Calculations on the vacancy–S complex (Vac_Ga–S_N) in GaN (spin state with total moment 2 μB for defect charge 0 and 1 μB for defect charge -1) with r²SCAN yield a mass-weighted displacement ΔQ between the charge states (0/-1) of 1.51 amu^½ Å and a largest displacement of an atom between the charge states (0/-1) of 0.09 Å.

With HSE, we obtain for Si on Hf's site in HfO2 in Pca21 (net spin 1 μB at charge -1 and 0 μB at charge -2) a mass-weighted displacement ΔQ between the charge states (-1/-2) of 2.43 amu^½ Å and a largest displacement of an atom between the charge states (-1/-2) of 0.16 Å.

Calculations on Ag on Zn's site next to a vacancy of O in wurtzite ZnO in P63mc (net spin 1 μB at charge 0 and 0 μB at charge -1) with HISS (remark: one charge is never the lowest (negative U)) yield a mass-weighted displacement ΔQ between the charge states (0/-1) of 3.90 amu^½ Å and a largest displacement of an atom between the charge states (0/-1) of 0.28 Å.

Calculations on the H–Ge complex (H_i–Ge_Si) in alpha-quartz SiO2 (spin state with total moment 0 μB for defect charge +1 and 1 μB for defect charge 0) with HISS (remark: it has rearranged away from the named sites; one charge is never the lowest (negative U)) yield a mass-weighted displacement ΔQ between the charge states (+1/0) of 9.33 amu^½ Å and a largest displacement of an atom between the charge states (+1/0) of 0.96 Å.